DFT results

| crystal | system | theory | remark | film-center-to-bulk ratio of out-of-plane polarization [%] |
|---|---|---|---|---|
| a shorted capacitor of wurtzite Al0.67Sc0.33N (0001) between Pt(111) electrodes | 8 cation planes thick, ordered alloy with zigzag chains of the rarer cation, fcc Pt strained to fit the film, abrupt single-domain model, with 1/3 N removed for each outermost cation at its top interface, polarized away from the top interface | r2SCAN+rVV10 | not checked against measurements | 103 |